DFT results

Calculations on initially bare α-Al2O3(0001), after adsorbing 7.3 HF per nm² (1.37 nm² cell) with rev-vdW-DF2//r2SCAN+rVV10 (remark: a rebuilt layer, which a real surface needn't reach) yield a vacuum level offset between the modified and unmodified surfaces (modified minus unmodified), referenced to the bulk-like region of the slab of 0.76 eV.

With ωB97M-V//r2SCAN+rVV10, we obtain for the etch reaction ScF3(s) + 2 N2H4(g) → ScF3(N2H4)2(g) of ScF3 (bulk) in Pm-3m (remark: only r2SCAN+rVV10 has a lab check's verdict) a ΔE_overall per atom removed of 1.11 eV.

With DFT-PBEsol, we obtain for B-vacancy-assisted migration of B-site Sc in BN (boron nitride) in F-43m, cubic (path: the lowest for long-range travel, charge -3) (remark: not checked against measurements) a lowest principal value of the elastic dipole difference, saddle point minus orientation-averaged ground state (positive = expansive) of -22.9 eV, a middle principal value of the elastic dipole difference between the transition state and the orientational average of the ground state, positive for expansion of 1.4 eV and a max. principal value of the migration dipole tensor, transition state minus orientational average of the ground state (> 0 for expansion) of 22.9 eV.

With r2SCAN molecular dynamics, we obtain for the recoil ejection of SiH2 from the surface of fully H-terminated Si(110) surface dosed with a further 1.6 H atoms per nm² (kick along the outward normal to the group SiH2 as a whole, which has 2 Si-Si bonds to the surface and whose Si lies 1.30 Å below the highest atom, 1.25 nm² cell at 0 K, one trajectory after a recoil of 6.839 eV) a kinetic energy of SiH2 along the surface normal at t = 8.22 fs of 6.02 eV, a kinetic energy of SiH2 along the surface normal at t = 17.37 fs of 4.27 eV, a kinetic energy of SiH2 along the surface normal at t = 28.11 fs of 2.49 eV, a kinetic energy of SiH2 along the surface normal at t = 42.12 fs of 1.12 eV and a kinetic energy of SiH2 along the surface normal at t = 65.56 fs of 0.54 eV.